Computed values

| Formula | Symmetry | Case | Theory | Remark | Result |
|---|---|---|---|---|---|
| MoF6 on the (321) surface of molybdenum precovered with 5.4 aluminum atoms per nm² | - | in-plane cell area 1.11 nm² | r2SCAN+rVV10//rev-vdW-DF2 | the same calculation in rev-vdW-DF2 missed its lab check on clean surfaces | binding energy to the surface (negative if bound) -3.99 eV |
| amorphous In-Ga-Zn-O (In:Ga:Zn = 1:2:1) | - | Zn atom (bonded to 4 O at 1.93 to 2.02 Å), melt-quench model no. 6, without defects | r2SCAN meta-GGA | such values missed their lab check; a learned potential made the glass | ⁶⁷Zn C_Q -13.4 MHz; quadrupole asymmetry parameter η 0.61 |
| C at O's lattice site in an m-HfO2(001) stack between TiN(111) electrodes | - | distance to the outermost electrode plane 1.4 Å, interface 1, neighbours: 2 Hf, 1 Ti, sheet density 6.3×10¹³ cm⁻² | r2SCAN meta-GGA | one site in one model; the defect moves or rebonds away from this site; only its sign was checked against measurements | shift of the metal/oxide barrier for electrons (positive toward higher effective work function) -0.03 eV |
| 2H-stacked MoSe2 (P63/mmc) in which osmium substitutes for 4.17% of the molybdenum atoms (impurity density 6.7×10²⁰ cm⁻³) | - | bulk layered crystal, periodic neutral dopants, undoped r2SCAN+rVV10 lattice, site symmetry mm2, no SOC | HSE06 on r2SCAN+rVV10 geometries | not checked against measurements | calculated band gap E_g of the undoped host 1.388 eV |
| NH2 at the OH-terminated Si(111) surface, one OH per topmost Si | - | coverage 0.87 × 10¹⁴ cm⁻², molecular state | r2SCAN+rVV10 | an idealized termination | shortest N-Si bond length between adsorbate and surface 1.79 Å; largest Δr(N–H) upon adsorption -0.004 Å |
| 4H-SiC | P63mc | Si on C's site next to vanadium (V, which isn't a vacancy) on Si's site, 4H polytype, charge 0, Cs but nearly C3v symmetry, atom: the defect's Si, with 3 Si and 1 V as neighbours | RPBE at r2SCAN's lattice | - | highest local vibrational mode (LVM) frequency with only this atom allowed to move 468 1/cm |
| clean C54-TiSi2(001) | - | N atom (in C9H24N3Ti; bonded to 2 C and Ti; one of 2 alike) of reacted Ti(NEtMe)4 (split into C9H24N3Ti (on Si and Ti) and C3H8N (on Ti)), adsorbate coverage of 0.64 per nm² | PBEsol ΔSCF on r2SCAN+rVV10 geometries | not checked against measurements; the thin slab distorts; the surface is metastable, as it has a lower form; other products may be lower | core-level N 1s binding-energy shift (relative to N bonded to 2 C and Ti in gaseous Ti(NEtMe)4, after adding the adsorbate-free surface's work function) -0.94 eV |
| RuAl (ruthenium aluminide) | Pm-3m | Ti_Al-H_i pair, CsCl structure type, 108-site supercell model, r = 1.90 Å, 2 common host neighbors, H next to 2 Ru and 1 Al | r2SCAN meta-GGA | - | excess relaxation volume of the pair over the two separated defects combined 0.1 Å3; largest displacement among the host lattice atoms 0.11 Å; net Bader charge of titanium 1.47 e; minimum Ti-Ru distance 2.54 Å; displacement of Ti from the ideal lattice site 0.11 Å; net Bader charge of hydrogen -0.47 e |